According to r2SCAN meta-GGA, the (010) surface plane of orthorhombic HCdOF in Pmn2_1, No. 31 (t_film = 11.0 Å) has a CBM depth below vacuum of 4.41 eV.

According to HSE06 hybrid DFT, the (10-10) surface plane of hexagonal Mn3Ga in P6_3/mmc, No. 194 (t_film = 13.2 Å) (remark: not the ground state) has an average DOS within approximately ±0.2 eV of the Fermi level of 0.356 states/eV per atom, a spin polarization P close to the Fermi level of -33.80 % and a largest atomic spin magnetic moment of 3.964 μB.

According to vdW-DF2, the (11-20) surface plane of rhombohedral Sr2YSbO6 in R-3, No. 148 (t_film = 8.8 Å) has a valence band maximum below the vacuum level of 5.78 eV.

According to HSE03, the (010) surface of Ru3GaAl2 in Cmmm (19.0 Å film) (remark: doubtful: it includes the strain energy of another functional's geometry) has a γ_surf of 2.50 J m-2.

At the r2SCAN meta-GGA level, hexagonal Hf4AuZnC2 in P-6m2, No. 187 shows a unit-cell edge length a of 3.271 Å, a c of 14.10 Å, a theoretical density of 12.71 g/cm^3, an average nearest-neighbor distance of 2.440 Å and a shortest interatomic contact of 2.266 Å.

At the AM05 level, the (11-20) surface plane of trigonal Cd3HgS2Te2 in P3m1, No. 156 (t_film = 10.9 Å) shows a valence band maximum below the vacuum level of 5.20 eV.

At the HISS level, the (110) surface of SrHN in I4mm (7.9 Å film) (remark: doubtful: the cell's symmetry or starting geometry may have kept it from a lower structure) shows a valence band maximum below the vacuum level of 3.03 eV.

At the r2SCAN0 level, Cd_Au in trigonal Ba3Au2Zn2As4 in P-3m1, No. 164 (1 out of 6) shows a calculated energy of the lowest unoccupied state relative to the highest occupied state of 0.000 eV.

According to vdW-DF-cx, the (110) surface of BaSr2Zn in P4mm (5.7 Å film) has a WF of 0.93 eV.

At the HISS level, Ta2V3Ni in R-3m shows an average DOS within approximately ±0.4 eV of the Fermi level of 0.772 states/eV per atom.

At the HSE06 hybrid DFT level, the (100) surface plane of tetragonal K3NiO2 in P4_2/mnm, No. 136 (t_film = 6.0 Å) shows a largest atomic spin magnetic moment of 0.928 μB.

According to DFT (PBEsol), Ge_Bi (next to 2 S and 4 Te) in a sheet of Bi2Sb4S4Te5 (1 out of 4) (remark: doubtful) has a total magnetic moment per cell of 0.305 μB and a largest atomic spin magnetic moment of 0.038 μB.